Crystal & Space group & System & Functional & Result \\
\hline
NbSnSe2Te2 & - & two-dimensional crystal, biaxial in-plane strain ε = +2.4% & GGA-PBE & mean nearest-neighbour (NN) spacing 2.705 angstrom; thickness excluding van der Waals radii 3.193 angstrom; minimum distance from Se to its nearest neighbors 2.481 angstrom; maximum first-shell bond length around selenium 2.569 angstrom \\
zinc cadmium telluride ZnCd5Te6 & P31m, trigonal & +2% (0001) biaxial strain, out-of-plane dimension fixed & r2SCAN meta-GGA & mean nearest-neighbour (NN) spacing 2.795 angstrom; minimum distance from Te to its nearest neighbors 2.690 angstrom; maximum first-shell bond length around tellurium 2.900 angstrom \\
tungsten(IV) sulfide & - & two-dimensional crystal, biaxial in-plane strain ε = -2% & GGA-PBE & mean nearest-neighbour (NN) spacing 2.407 angstrom; thickness excluding van der Waals radii 3.189 angstrom; minimum distance from W to its nearest neighbors 2.407 angstrom; maximum first-shell bond length around tungsten 2.407 angstrom \\
intermetallic Na3Hg & I4/mmm, tetragonal & in the unit cell of Ce3Hg & GGA-PBEsol & mean nearest-neighbour (NN) spacing 3.246 angstrom; mean Na-site bond distance (CN = 12) 3.272 angstrom \\
galena (lead sulphide) & - & +2.4% strain along the [001] axis, no transverse cell relaxation & r2SCAN meta-GGA & mean nearest-neighbour (NN) spacing 2.984 angstrom; minimum distance from Pb to its nearest neighbors 2.984 angstrom; maximum first-shell bond length around lead 3.055 angstrom \\
barium tungsten antimonide BaWSb2 & I4/mmm, tetragonal & in the unit cell of BaCrSb2 & GGA-PBEsol & mean nearest-neighbour (NN) spacing 3.014 angstrom; mean W-site bond distance (CN = 8) 2.913 angstrom \\
palladium ditelluride & - & two-dimensional crystal, biaxial in-plane strain ε = -1% & r2SCAN meta-GGA & mean nearest-neighbour (NN) spacing 2.599 angstrom; thickness excluding van der Waals radii 1.764 angstrom; minimum distance from Te to its nearest neighbors 2.599 angstrom; maximum first-shell bond length around tellurium 2.774 angstrom \\
ordered In0.2Ga0.8N & R3m, rhombohedral & strained +4.5% in shear between [11-20] and [1-100] & GGA-PBE & mean nearest-neighbour (NN) spacing 1.976 angstrom; minimum distance from Ga to its nearest neighbors 1.939 angstrom; maximum first-shell bond length around gallium 2.023 angstrom \\